Calculated properties

Compound & Space group & System & Theory & Result & experimental value \\
\hline
MnIr2Al3 & P4/mmm & -2.4% biaxial strain in the (110) plane & DFT-PBEsol & lattice parameter a 2.938 angstrom; lattice constant c 8.754 angstrom; ρ 11.44 g cm⁻³; average distance from each atom to its closest neighbor 2.488 angstrom; min. Al–1NN distance 2.457 angstrom; longest Al–neighbour distance in the first coordination sphere 3.000 angstrom & - \\
MnFeSi$_4$ & P4/mmm & - & DFT-PBEsol & lattice parameter a 2.701 angstrom; lattice constant c 10.22 angstrom; ρ 4.967 g cm⁻³; average distance from each atom to its closest neighbor 2.349 angstrom & - \\
In$_2$SnS & I$\bar{4}$2d & (001) in-plane biaxial strain of +1.5% & DFT (r2SCAN) & lattice parameter a 6.328 angstrom; lattice constant c 12.58 angstrom; ρ 5.018 g cm⁻³; average distance from each atom to its closest neighbor 2.706 angstrom; min. Sn–1NN distance 2.794 angstrom; longest Sn–neighbour distance in the first coordination sphere 2.794 angstrom & - \\
Al$_3$Ga$_3$S$_6$TeSe$_2$ & Cm & - & hybrid DFT (HSE06) & lattice parameter a 12.92 angstrom; cell length b 11.15 angstrom; lattice constant c 5.458 angstrom; ρ 3.574 g cm⁻³; average distance from each atom to its closest neighbor 2.321 angstrom; cell angle beta (conventional cell) 114.8 degrees & - \\
hexagonal La2O2S & P-3m1 & - & DFT (r2SCAN) & lattice parameter a 4.054 angstrom; lattice constant c 6.955 angstrom; ρ 5.734 g cm⁻³; average distance from each atom to its closest neighbor 2.541 angstrom; min. O–1NN distance 2.415 angstrom; longest O–neighbour distance in the first coordination sphere 2.426 angstrom & a = 4.04 Å (hexagonal), density = 5.77 g/cm³ \\
Co$_2$Ga$_3$ & P$\bar{3}$m1 & ε_[0001] = +2%, uniaxial & DFT (r2SCAN) & lattice parameter a 3.971 angstrom; lattice constant c 4.940 angstrom; ρ 8.051 g cm⁻³; average distance from each atom to its closest neighbor 2.423 angstrom; min. Ga–1NN distance 2.394 angstrom; longest Ga–neighbour distance in the first coordination sphere 2.905 angstrom & - \\
Ba$_4$CaTe$_5$ & R$\bar{3}$m & - & hybrid DFT (HSE06) & lattice parameter a 4.884 angstrom; lattice constant c 59.91 angstrom; ρ 4.941 g cm⁻³; average distance from each atom to its closest neighbor 3.436 angstrom; min. Ba–1NN distance 3.497 angstrom; longest Ba–neighbour distance in the first coordination sphere 3.500 angstrom & - \\
ScZr5Co6 & Immm & spins ferromagnetic & DFT-PBEsol & lattice parameter a 4.427 angstrom; cell length b 6.263 angstrom; lattice constant c 13.28 angstrom; ρ 7.711 g cm⁻³; average distance from each atom to its closest neighbor 2.695 angstrom & - \\
Mg$_3$Zn$_3$S$_5$Se & P1 & ε_[100] = +1.2%, uniaxial & hybrid DFT (HSE06) & lattice parameter a 6.938 angstrom; cell length b 6.867 angstrom; lattice constant c 7.527 angstrom; ρ 3.213 g cm⁻³; average distance from each atom to its closest neighbor 2.388 angstrom; min. Mg–1NN distance 2.432 angstrom & - \\
NbWMoSe$_6$ & Cm & (010) in-plane biaxial strain of -1% & r2SCAN+D3(BJ) & lattice parameter a 12.77 angstrom; cell length b 3.374 angstrom; lattice constant c 9.966 angstrom; ρ 7.626 g cm⁻³; average distance from each atom to its closest neighbor 2.529 angstrom; min. Mo–1NN distance 2.529 angstrom & - \\
CoAuCuBi$_3$ & P$\bar{3}$m1 & 1.5 GPa & DFT (r2SCAN) & lattice parameter a 4.314 angstrom; lattice constant c 15.98 angstrom; ρ 12.20 g cm⁻³; average distance from each atom to its closest neighbor 2.681 angstrom; min. Cu–1NN distance 2.529 angstrom; longest Cu–neighbour distance in the first coordination sphere 2.831 angstrom & - \\
Sr6IrO & P-31m & -0.8% uniaxial strain along [0001] & DFT (r2SCAN) & lattice parameter a 7.239 angstrom; lattice constant c 7.060 angstrom; ρ 3.804 g cm⁻³; average distance from each atom to its closest neighbor 2.702 angstrom; min. Ir–1NN distance 2.859 angstrom; longest Ir–neighbour distance in the first coordination sphere 2.859 angstrom & - \\